{"compound": "zircon-type EuCrO4", "system": "(100) face, 3.6 Å film", "method": "r²SCAN", "largest on-site spin moment [μ_B]": 6.572}
{"compound": "Cs2NbSBr5", "space_group": "I4mm", "system": "neutral Cs vacancy, 36-atom cell", "method": "TASK", "calculated widest band gap in the vicinity of the Fermi level [eV]": 2.169, "calculated highest occupied to lowest unoccupied eigenvalue gap [eV]": 0.000}
{"compound": "Ta2AuAl", "space_group": "No. 99", "system": "(110) face, 10.1 Å film", "method": "HSE06", "calculated energy gap [eV]": 0.00}
{"compound": "YCu2Zn", "space_group": "Pnma", "method": "LDA", "density of states within about 0.4 eV of the Fermi energy [states/eV per atom]": 0.533}
{"compound": "orthorhombic germanium selenide", "system": "substitutional Co on the Ge site (CoGe), 1 in 16", "method": "rVV10", "total magnetic moment per cell [μ_B]": 3, "largest on-site spin moment [μ_B]": 2.167}
{"compound": "V2CoNiSi2", "space_group": "No. 115", "method": "optPBE-vdW", "density of states within about 0.4 eV of the Fermi energy [states/eV per atom]": 1.146}
{"compound": "ordered Mg0.4Cd0.6S0.2Te0.8", "space_group": "No. 44", "system": "(100) face, 4.5 Å film", "method": "PBEsol+D3(BJ)", "electron affinity [eV]": 3.05}
{"compound": "Mo2Al2B7C", "space_group": "No. 1", "system": "middle pair", "method": "PBEsol", "density of states within about 0.4 eV of the Fermi energy [states/eV per atom]": 0.270, "energy change ΔE on forming the pair from isolated defects [eV]": 0.002}
{"compound": "Hf2Ni2Au", "space_group": "P4/mbm", "system": "(100) surface, 10.4 Å film", "method": "LDA", "density of states within about 0.2 eV of the Fermi energy [states/eV per atom]": 0.622}
{"compound": "Ga6Se5S", "system": "neutral Ga vacancy (VGa) (site 1 of 6) in a sheet, 36-atom cell", "method": "HSE06", "calculated widest band gap in the vicinity of the Fermi level [eV]": 1.984, "calculated highest occupied to lowest unoccupied eigenvalue gap [eV]": 0.000}
{"compound": "BaSrUCoO6", "space_group": "No. 216", "method": "PBEsol+U", "largest on-site spin moment [μ_B]": 2.395}
{"compound": "ScAgZrS4", "space_group": "Imma", "system": "neutral Ag vacancy, 28-atom cell", "method": "HSE06", "calculated widest band gap in the vicinity of the Fermi level [eV]": 1.509, "calculated highest occupied to lowest unoccupied eigenvalue gap [eV]": 0.000}
{"compound": "Hf4Zr3C2N5", "space_group": "No. 1", "system": "neutral Hf on the Zr site (HfZr) (site 2 of 3), 42-atom cell, from the pure elements", "method": "PET-OMat-S (machine-learned potential)", "defect formation energy [eV]": -0.09}
{"compound": "ZnCdSiF8", "space_group": "Cm", "method": "PET-MAD-S 1.6+D3(BJ) (machine-learned potential)", "remark": "doubtful: the cell and its end members may not have kept one structure", "Zn2SiF8–Cd2SiF8 mixing energy (C2/m endmembers as reference) [meV per atom]": 6.887}
{"compound": "gadolinium orthogallate (GdGaO3)", "space_group": "No. 12", "method": "ωB97X", "magnetic moment [μB per atom]": 1.40}
{"compound": "Cu3AsS4", "space_group": "I-42m", "system": "O substituting for S, 1 in 16", "method": "MACE-MPA-0 (machine-learned potential)", "energy of substitution [eV]": -0.79}
{"compound": "KTlCu2Cl4", "space_group": "No. 23", "system": "(010) face, 11.0 Å film", "method": "PBEsol", "electron affinity [eV]": 3.03}
{"compound": "LaPtPdIn", "space_group": "No. 160", "system": "(11-20) face, 4.6 Å film", "method": "HSE12s+SOC", "calculated energy gap [eV]": 0.00}
{"compound": "SrPtAl2", "space_group": "No. 166", "system": "(10-10) face, 9.9 Å film", "method": "HSE06", "density of states within about 0.2 eV of the Fermi energy [states/eV per atom]": 0.429}
{"compound": "Zr2NbIn", "space_group": "No. 123", "system": "(110) face, 12.4 Å film", "method": "rMS-RPBEl", "WF [eV]": 4.07}
{"compound": "ordered Ba0.5Ca1.5CoNaN", "space_group": "No. 69", "method": "AM05", "remark": "doubtful: it includes the strain energy of another functional's geometry", "Ba2CoNaN–Ca2CoNaN mixing energy (P4/mmm endmembers as reference) [meV per atom]": 31.60}
{"compound": "BaAg2SnSe3Te", "space_group": "P1", "system": "Zn substituting for Ag (site 1 of 2), 1 in 8", "method": "SCAN+rVV10", "remark": "doubtful: it includes the strain energy of another functional's geometry", "energy of substitution [eV]": 0.33}
{"compound": "barium titanium selenide (BaTiSe3)", "space_group": "No. 156", "system": "substitutional As on the Se site (AsSe) (9-fold site), 16.7% As", "method": "LAK", "remark": "doubtful: the moment doesn't fit the electron count, so bands are partly filled on this k-mesh", "total magnetic moment per cell [μ_B]": 0.604, "largest on-site spin moment [μ_B]": 0.119}
{"compound": "halite (sodium chloride)", "system": "(001) face, 11.2 Å film", "experiment": "surface energy = 0.3 J/m² ((001) face, extrapolated to 0 K, cleavage or contact angle)", "method": "r²SCAN", "E_surf [J/m2]": 0.20}
{"compound": "ordered Zn0.125Cd0.375Hg0.5Te", "space_group": "No. 8", "method": "PBEsol", "ΔHf [eV atom⁻¹]": -0.23}
{"compound": "TaW3SSe7", "space_group": "No. 6", "system": "neutral native Se interstitial (Se_i), 24-atom cell", "method": "r²SCAN+rVV10", "remark": "doubtful: the cells may differ in a second way, such as a distortion that only some of them made, so their differences needn't come from the stated change", "largest host-atom relaxation distance [Å]": 1.057}
{"compound": "AgAl", "space_group": "R-3m", "system": "Cd substituting for Al (next to 3 Ag and 9 Al), 1 in 16", "method": "r²SCAN", "density of states within about 0.4 eV of the Fermi energy [states/eV per atom]": 0.275}
{"compound": "TaWCN", "space_group": "P-6m2", "system": "(11-20) surface, 4.4 Å film", "method": "r²SCAN", "WF [eV]": 4.38}
{"compound": "Y2Ni2Se", "space_group": "No. 166", "system": "(10-11) face, 13.4 Å film", "method": "r²SCAN", "magnetic moment [μB per atom]": 0.08}
{"compound": "Hf3VN", "space_group": "No. 63", "method": "HSE06", "average volume per atom [Å^3/atom]": 16.5}
{"compound": "Na2SiTeO6", "space_group": "No. 146", "system": "substitutional Ta on the Te site (TaTe), 1 in 4", "method": "HSE06", "unit cell dimension a [Å]": 5.011, "cell parameter along the c axis [Å]": 15.88, "mean dopant-site bond length (CN = 6) [Å]": 1.969, "change in cell volume per atom [%]": 0.866}
{"compound": "NiNbP2", "space_group": "No. 194", "system": "(10-10) face, 11.6 Å film", "method": "HSE06", "density of states within about 0.2 eV of the Fermi energy [states/eV per atom]": 0.368}